Calculated properties

Compound & Space group & Case & Functional & Remark & Result \\
\hline
ferroelectric orthorhombic HfO2 & - & N incorporated on the O sublattice neighboring a H interstitial defect, charge 0, at a 3-fold site of O, C1 symmetry, local vibrational mode: the 2nd highest of 3, a bend or wag of H across its bond to N & DFT (r2SCAN) & - & harmonic ¹⁴N → ¹⁵N isotope shift for the defect N atom -3.0 cm-1 \\
Ru(0001), with a quarter layer of O in hcp hollows (2×2) & - & C atom (bonded to 3 H and Al; one of 2 alike) of intact adsorbed AlMe2(OiPr), coverage 0.99 per nm² & r2SCAN+rVV10 & - & shortest C–H bond length 1.09 Å; maximum C–H bond length 1.10 Å; r(C-Al) 1.96 Å; vertical distance above the highest heavy atom of the adsorbate-free surface 2.6 Å \\
low-density amorphous structure of InGaZnO4 at 4.75 grams per cubic centimetre & - & In atom (neighbours O at 2.10, 2.12, 2.15, 2.16, 2.23 and 2.56 Å; nearest metal Ga at 3.09 Å; 2.56 Å from the defect) at interstitial H (charge +1; as a hydroxyl; nearest metals Zn at 2.5 Å, In at 2.6 Å, Zn at 2.6 Å, In at 2.8 Å and In at 3.0 Å) & HSE06 on r2SCAN geometries & such values missed their lab check, which had only other elements; a learned potential made the glass & ¹¹⁵In NQCC (C_Q) -198 MHz; η (EFG) 0.38 \\
an isolated pair of neutral He and Bi atoms & - & lowest electronic state found, head-on collision, by centre-of-mass energy & scalar-relativistic Hartree-Fock & not checked against measurements; lacks spin-orbit coupling, which matters here & minimum internuclear distance at a collision energy of 1 eV 2.223 Å; minimum internuclear distance at a collision energy of 3 eV 1.802 Å; minimum internuclear distance at a collision energy of 10 eV 1.299 Å; minimum internuclear distance at a collision energy of 30 eV 1.008 Å; minimum internuclear distance at a collision energy of 100 eV 0.725 Å; minimum internuclear distance at a collision energy of 300 eV 0.501 Å \\
amorphous In-Ga-Zn oxide (In:Ga:Zn = 5:1:6) & - & metal atom (of those within 4 Å) whose 1s level changes most at an O vacancy (charge +2) & r2SCAN ΔSCF & not checked against measurements; a learned potential made the glass; without the cell's charged background, about 0.2 eV higher per unit of positive charge; some sites include a lasting rearrangement of the glass & average Zn 2p binding energy shift for 8 sites occupied by Zn, with respect to the Zn average in the defect-free film 0.39 eV; ΔEB(Zn 2p) relative to the Zn average in the defect-free film (minimum of 8 Zn sites) -0.32 eV; Zn 2p chemical shift with respect to the average Zn 2p binding energy in the defect-free film, highest of 8 sites where that atom is zinc 0.90 eV \\
Al3Sc & Pm-3m & substrate-free layer, 1.18 nm thick, parallel to the (111) plane, 5 atomic layers, with 3.5 H atoms/nm² adsorbed in an ordered layer on the top face & RPBE on rescaled r2SCAN geometries & - & DOS(EF) normalised by the number of atoms in the conductor 0.379 states/(eV atom) \\
isolated neutral Kr–W atom pair & - & lowest electronic state found, relative to the separate atoms & scalar-relativistic r2SCAN & not checked against measurements; lacks spin-orbit coupling, which matters here & energy relative to the separated atoms at R = 3 Å 0.096 eV; energy relative to the separated atoms at R = 3.25 Å 0.019 eV \\
t-Hf0.5Zr0.5O2 (101) slab in vacuum (P42/nmc, 5 cation layers) & - & indexed on a 3.6 × 3.6 × 5.2 Å cell, Hf and Zr in alternate planes, with 1 × (O added as a peroxide) on each face per 45 Å² cell & r2SCAN+rVV10 & not checked against measurements & mean bond length in cation plane 1 from each surface, averaged over both sides 2.141 Å; mean bond length in cation plane 2 from each surface, averaged over both sides 2.158 Å; mean bond length in cation plane 3 from each surface, averaged over both sides 2.158 Å \\